First-principles data

Q: What does r2SCAN+rVV10 give for yttrium(III) telluride (space group #11)?
A: The heat of formation is -1.64 eV atom⁻¹.

Q: What does DFT-r2SCAN give for AlPd14Sn (space group #123)?
A: The heat of formation is -0.29 eV atom⁻¹.

Q: What does DFT-r2SCAN give for Cu6GaSi (space group #187)?
A: The heat of formation is -0.08 eV atom⁻¹.

Task: estimate the DFT-r2SCAN result for Cr3Pt5 (space group #65).
Answer: heat of formation -0.40 eV atom⁻¹